r2SCAN meta-GGA run on Lu3InO (Pm-3m) finished: elongation of the equilibrium shape = 1, flatness of the equilibrium shape = 1, share of the equilibrium shape on its main form of face = 59 %, mean surface energy of the equilibrium shape = 0.972 J/m², formation energy of a 5 nm particle = -1.290 eV per atom, sphericity of the equilibrium shape = 0.93
r2SCAN meta-GGA run on Sr3LaAl3TaO12 (Amm2) (remark: with most of the surface rearranged) finished: elongation of the equilibrium shape = 1.07, flatness of the equilibrium shape = 1.11, share of the equilibrium shape on its main form of face = 35 %, mean surface energy of the equilibrium shape = 1.30 J/m², formation energy of a 5 nm particle = -3.155 eV per atom, sphericity of the equilibrium shape = 0.94
r2SCAN+rVV10 run on Hf2Zr2O (P4/mmm) finished: elongation of the equilibrium shape = 1.02, flatness of the equilibrium shape = 1, mean surface energy of the equilibrium shape = 2.04 J/m², formation energy of a 5 nm particle = -0.892 eV per atom, sphericity of the equilibrium shape = 0.94, share of the equilibrium shape on {001} = 16.8 %
r2SCAN+rVV10 run on TaNb (Cmmm) finished: elongation of the equilibrium shape = 1, flatness of the equilibrium shape = 1.01, mean surface energy of the equilibrium shape = 2.751 J/m², formation energy of a 5 nm particle = 0.390 eV per atom, sphericity of the equilibrium shape = 0.95
r2SCAN meta-GGA run on Th3Si2S (Immm) finished: elongation of the equilibrium shape = 1.01, flatness of the equilibrium shape = 1.025, mean surface energy of the equilibrium shape = 0.96 J/m², formation energy of a 5 nm particle = -0.986 eV per atom, sphericity of the equilibrium shape = 0.82
r2SCAN+rVV10 run on spinel CdRh2O4 finished: elongation of the equilibrium shape = 1, flatness of the equilibrium shape = 1, mean surface energy of the equilibrium shape = 1.962 J/m², formation energy of a 5 nm particle = -0.898 eV per atom, sphericity of the equilibrium shape = 0.97
r2SCAN+rVV10 run on Ag2HgSiTe4 (I-42m) finished: elongation of the equilibrium shape = 1, flatness of the equilibrium shape = 1.14, share of the equilibrium shape on its main form of face = 55 %, mean surface energy of the equilibrium shape = 0.37 J/m², formation energy of a 5 nm particle = -0.005 eV per atom, sphericity of the equilibrium shape = 0.93
r2SCAN+rVV10 run on CaAs2P (C2/m) finished: elongation of the equilibrium shape = 1.09, flatness of the equilibrium shape = 1.274, share of the equilibrium shape on its main form of face = 37 %, mean surface energy of the equilibrium shape = 0.72 J/m², formation energy of a 5 nm particle = -0.577 eV per atom, sphericity of the equilibrium shape = 0.90
r2SCAN meta-GGA run on Li2TaO3 (Immm) finished: elongation of the equilibrium shape = 1.31, flatness of the equilibrium shape = 1.04, share of the equilibrium shape on its main form of face = 32 %, mean surface energy of the equilibrium shape = 1.087 J/m², formation energy of a 5 nm particle = -2.486 eV per atom, sphericity of the equilibrium shape = 0.89
r2SCAN+rVV10 run on HfBi2 (Pnnm) finished: elongation of the equilibrium shape = 1.01, flatness of the equilibrium shape = 1, share of the equilibrium shape on its main form of face = 21 %, mean surface energy of the equilibrium shape = 0.91 J/m², formation energy of a 5 nm particle = -0.011 eV per atom, sphericity of the equilibrium shape = 0.96
r2SCAN meta-GGA run on Sc4Fe3Ga16 (P4/mmm) (remark: with most of the surface rearranged) finished: elongation of the equilibrium shape = 1.059, flatness of the equilibrium shape = 1, mean surface energy of the equilibrium shape = 1.14 J/m², formation energy of a 5 nm particle = -0.238 eV per atom, sphericity of the equilibrium shape = 0.94
r2SCAN+rVV10 run on NaCd2In6 (P4_2/mnm) finished: elongation of the equilibrium shape = 1.04, flatness of the equilibrium shape = 1, share of the equilibrium shape on its main form of face = 47 %, mean surface energy of the equilibrium shape = 0.51 J/m², formation energy of a 5 nm particle = 0.059 eV per atom, sphericity of the equilibrium shape = 0.95